Calculated properties

[r2SCAN meta-GGA] HfTiSn (space group P63/mmc): maximum magnetic moment on an individual atom = 0.58 μ_B, magnetisation μ0M = 0.00 T, Fermi-level spin polarization magnitude = 0.0 %, energy gain of the FM state over the most stable alternative spin configuration = -30 meV per magnetic atom
[r2SCAN meta-GGA] Ti6RuRh (space group Pm-3) (remark: the magnetic order is undecided): maximum magnetic moment on an individual atom = 0.31 μ_B, magnetisation μ0M = 0.06 T, Fermi-level spin polarization magnitude = 1 %, energy gain of the FM state over the most stable alternative spin configuration = -3.3 meV per magnetic atom